First-principles data

GeTaO4 (Cc) by r2SCAN → magnetic moment per atom 0.00 μB per atom
Cr1 Ga1 (R-3m) by r2SCAN → magnetic moment per atom 0.04 μB per atom
Cu1 Ir4 Ta10 (P42/mnm) by r2SCAN → magnetic moment per atom 0.00 μB per atom
Ca1 Cu1 Ni1 Te3 (P4/nmm) by r2SCAN → magnetic moment per atom 0.00 μB per atom
Ca1 Cd1 O2 (P4/mmm) by r2SCAN → magnetic moment per atom 0.00 μB per atom
As2 Li1 Sn2 (P-3m1) by rev-vdW-DF2 → magnetic moment per atom 0.00 μB per atom
Ba3Zn2O5 (Pbcn) by r2SCAN → magnetic moment per atom 0.00 μB per atom
ordered Mg0.5Hg0.5Se (Pmn21) by r2SCAN+rVV10 → magnetic moment per atom 0.00 μB per atom
La1 O6 Ru1 Ti1 (P312) by r2SCAN+U → magnetic moment per atom 0.00 μB per atom
O3 Ti2 (Fddd) by r2SCAN (remark: the magnetic order is undecided) → magnetic moment per atom 0.13 μB per atom
Au1 Fe1 Se3 Zn1 (P222) by r2SCAN+rVV10 → magnetic moment per atom 0.00 μB per atom
O6 Sc3 W1 (R3) by r2SCAN+U → magnetic moment per atom 0.00 μB per atom
Au1 Ga1 Mn6 Nb4 (P-3m1) by r2SCAN → magnetic moment per atom 0.00 μB per atom
Ba3SrCa4Si4 (Pm) by r2SCAN → magnetic moment per atom 0.00 μB per atom
BiCu3O4 (P-1) by r2SCAN+rVV10 → magnetic moment per atom 0.06 μB per atom
Cr1 F7 Re1 (P21) by r2SCAN+U+rVV10 (remark: the magnetic order is undecided) → magnetic moment per atom 0.33 μB per atom